DFT results

Ba$_{4}$Y$_{2}$ScSbSe$_{10}$ in Cm, #8 by PET-OMat-S (machine-learned potential) => energy of formation -1.70 eV/atom
In2TeS in Fmmm by GGA-PBEsol => energy of formation -0.31 eV/atom
FeSi-type ruthenium monosilicide, -3% strain applied along the [111] axis by PET-OMat-S (machine-learned potential) (remark: without LO-TO splitting) => top optical phonon 455 cm-1
ordered Ta$_{0.5}$Nb$_{0.5}$C in Cm, #8, -1.5% strain applied along the [100] axis by GGA-PBE => density of states within about 0.4 eV of the Fermi level 0.334 states/eV per atom, energy relative to the unstrained cell 3.682 meV/atom, uniaxial stress, positive in tension -6.955 GPa